Computed values

According to r2SCAN+rVV10, a loss peak (mostly the Si-H stretch of SiH bonded to three Si) in the infrared difference spectrum (after less before, reacting groups only, field normal to the surface, 20 cm-1 line width) of the step SiH3* → SiH* + H2(g) (at two bonded surface atoms (Ge-SiH3 and Ge-H)) on otherwise H-covered Si(110) (1.3 nm² cell) (remark: not checked against measurements; the product may have lower forms) has an infrared intensity lost (per cell, as that of one line of the same height) of 8.3 km/mol.

At the r2SCAN meta-GGA level, one F atom captured by the N monovacancy in V₂N [P3̄1m] (energetically most favorable N site, F adjacent to 6 V) shows a shortest F-V distance of 2.11 Å and a distance of F from the nearest ideal N site (a vacated one) of 0.00 Å.

According to rev-vdW-DF2 on r2SCAN+rVV10 geometries, one Kr atom in a-La₂Si₂O₇ (at the bottleneck of one simulation cell, centered 1.98 Å from the nearest atom of the unperturbed glass, shortest guest–host contact Kr···O 2.78 Å) (remark: not checked against measurements; a learned potential made the glass; bonds of the glass change; the gas only turns or shifts at the saddle; a lower path may be missing) has a barrier to permeation (highest point of the easiest path through the glass, relative to the free gas) of 3.31 eV.

According to LAK with a full core hole on r2SCAN geometries, an O atom (neighbours Ga at 1.81 Å (which has 4 O), Ga at 1.90 Å (3 O), Zn at 1.96 Å (4 O); 3.1 Å from the defect) at an O vacancy (charge 0; the missing O was bonded to 3 Ga; nearest metals Ga at 1.5 Å, Ga at 1.5 Å, Ga at 2.4 Å, Ga at 2.9 Å and Ga at 3.3 Å) in amorphous gallium zinc oxide with an atomic Ga:Zn ratio of 5:1 (1 eV smearing, energy calibration from the experimental ZnO peak position) (remark: such values missed their lab check; a learned potential made the glass) has an onset of the O K-edge absorption (where the cross-section reaches 0.25 Mb) of 532.35 eV, a centroid of the O K-edge absorption (over 528 to 548 eV) of 538.68 eV, a peak energy of the O K-edge absorption (1st of 3 peaks) of 534.8 eV, a peak energy of the O K-edge absorption (2nd of 3 peaks) of 537.5 eV and a peak energy of the O K-edge absorption (3rd of 3 peaks) of 547.3 eV.

According to HSE06 (partly with r2SCAN force constants) + T-matrix, a Cl-for-C substitution (Cl_C) in 4H-SiC [P6₃mc] (4H, on C(h), q = 0, 2S = 1) (remark: not checked against measurements; leaves out scattering by the defect's spin or reorientation; from a small supercell, whose images affect the defect strongly) has a lowest resonant phonon-scattering frequency (sharp or broad, from the scattering phase shifts) of 6.6 THz.

At the r2SCAN+rVV10//rev-vdW-DF2 level, the reaction Hf(MeCp)2* + H* → Hf(MeCp)* + MeCpH* on Hf/N-terminated HfN(100) (MeCpH: 1-methylcyclopentadiene) (remark: the same calculation in rev-vdW-DF2 missed its lab check; only an estimate, as no saddle converged) shows an activation barrier from the separately adsorbed reactants of 1.64 eV.

According to LAK on r2SCAN geometries, an O atom (bonded to 2 In and 2 Ga; 3.28 Å from the defect) at an O vacancy (charge +2; the missing O was bonded to 3 Ga; nearest metals Ga at 1.9 Å, Ga at 1.9 Å, Ga at 2.0 Å, Ga at 3.5 Å and Ga at 3.6 Å) in amorphous indium gallium oxide with an atomic In:Ga ratio of 1:5 (remark: such values missed their lab check; a learned potential made the glass) has a quadrupole coupling C_Q of ¹⁷O of 1.12 MHz.

At the r2SCAN on r2SCAN+rVV10 geometries level, a surface O atom (bonded to H and Zn, and to Zr of the adsorbate; donating an H bond to O; level with the adsorbate-free surface's top heavy atom) beside the adsorbed product of the step O-H* + Zr(NMe2)4 → O-Zr(NMe2)3* + HNMe2 on hydroxylated wurtzite ZnO(10-10), with 3.0 terminal OH, 3.0 bridging OH and 3.0 H2O per nm² (coverage 0.75 per nm²) (remark: the product may have lower forms) shows a Bader charge of O (ground state) of -1.34 e and a Bader charge of O (with the core hole, counting its charge) of -0.85 e.